triclinic As6Cu2GePb3 (P1)
functional: MACE-MPA-0 (machine-learned potential)
formation energy: 0.08 eV per atom

rhombohedral InO2Rb (R3m)
functional: MACE-MPA-0 (machine-learned potential)
formation energy: -1.61 eV per atom